First-principles data

ωB97X-D3(BJ) run on the product complex of the gas-phase protolysis Rh(CH3O)2F4 + CH3OH → Rh(CH3O)3F3 + HF, quartet finished: H–F distance (bond formed in the reaction) = 0.97 Å, H-F MBO (bond formed on reaction) = 0.84
ωB97X-D3(BJ) run on gas-phase TS for protolytic formation of IrF4I2 from IrF5I and HI with release of HF, quartet path, step 1 of 2 finished: H–F distance (bond formed in the reaction) = 2.55 Å, H-F MBO (bond formed on reaction) = 0.00
ωB97X-D3(BJ) run on gas-phase TS for protolytic formation of Si(OH)4 from SiF(OH)3 and H2O with release of HF, on the S = 0 spin surface finished: r_H–F (forming bond) = 1.34 Å, H–F Mayer bond order (forming bond) = 0.28
ωB97X-D3(BJ) run on gas-phase TS for protolytic formation of WOFI3 from WOF2I2 and HI with release of HF, on the S = 0 spin surface finished: r_H–F (forming bond) = 1.42 Å, H–F Mayer bond order (forming bond) = 0.19
ωB97X-D3(BJ) run on the gas-phase protolysis PtF6 + N2H4 → Pt(NH2NH)F5 + HF finished: H-F bond length in the second product (bond formed by the reaction) = 0.93 Å, Mayer bond order of the new H-F bond in the second product = 0.97
ωB97X-D3(BJ) run on product complex for the gas-phase protonolysis reaction Pt(NH2)2F4 + NH3 → Pt(NH2)3F3 + HF, total electron spin 0 (remark: spin-contaminated) finished: H–F distance (bond formed in the reaction) = 0.96 Å, H-F MBO (bond formed on reaction) = 0.86
ωB97X-D3(BJ) run on the reactant complex of the gas-phase protolysis TaF5 + CH3CH2OH → Ta(CH3CH2O)F4 + HF, singlet finished: H–F distance (bond formed in the reaction) = 2.35 Å, H-F MBO (bond formed on reaction) = 0.00
ωB97X-D3(BJ) run on gas-phase TS for protolytic formation of Re(NH2NH)F5 from ReF6 and N2H4 with release of HF, doublet pathway finished: r_H–F (forming bond) = 1.24 Å, H–F Mayer bond order (forming bond) = 0.39
ωB97X-D3(BJ) run on product complex of the gas-phase protolysis RuOF4 + (CH3)3CNH2 → RuO((CH3)3CNH)F3 + HF, total electron spin 0 finished: H–F distance (bond formed in the reaction) = 0.95 Å, H-F MBO (bond formed on reaction) = 0.88
ωB97X-D3(BJ) run on the reactant complex of the gas-phase protolysis RuO(NH2)2F2 + NH3 → RuO(NH2)3F + HF, singlet finished: H–F distance (bond formed in the reaction) = 2.21 Å, H-F MBO (bond formed on reaction) = 0.02
ωB97X-D3(BJ) run on the transition state of the gas-phase protolysis ReF6 + (CH3)2NNH2 → Re(CH3N(CH3)NH)F5 + HF, doublet path finished: r_H–F (forming bond) = 1.20 Å, H–F Mayer bond order (forming bond) = 0.44
ωB97X-D3(BJ) run on the product complex of the gas-phase protolysis IrF6 + CH3CH2OH → Ir(CH3CH2O)F5 + HF, quartet finished: H–F distance (bond formed in the reaction) = 0.94 Å, H-F MBO (bond formed on reaction) = 0.92
ωB97X-D3(BJ) run on protolysis transition state (RuF5 + (CH3)2NNH2 → Ru(CH3N(CH3)NH)F4 + HF, gas phase), on the quartet potential energy surface finished: r_H–F (forming bond) = 1.28 Å, H–F Mayer bond order (forming bond) = 0.38
ωB97X-D3(BJ) run on gas-phase TS for protolytic formation of NbCl2F3 from NbClF4 and HCl with release of HF, on the S = 0 spin surface finished: r_H–F (forming bond) = 1.19 Å, H–F Mayer bond order (forming bond) = 0.40